Simulation summary

compound  system  theory  remark  partial charge of the reacting W atom at the transition state from Bader analysis [e]  partial charge of the reacting C atom at the transition state from Bader analysis [e]  partial charge of the reacting H atom at the transition state from Bader analysis [e]
clean tungsten (110) surface  reaction HfCp(NMe2)3 → C11H22HfN3* + H* (by C-H scission; HfCp(NMe2)3 = (cyclopentadienyl)tris(dimethylamido)hafnium) at a full inhibitor layer of (dimethylamino)trimethylsilane (bound by SiMe3(NMe2) → SiC5H14N* + ½ H2; 2.0 per nm²), less one molecule per cell,, 1.48 nm² cell  r2SCAN+rVV10  an unconfirmed saddle  0.03  0.10  -0.14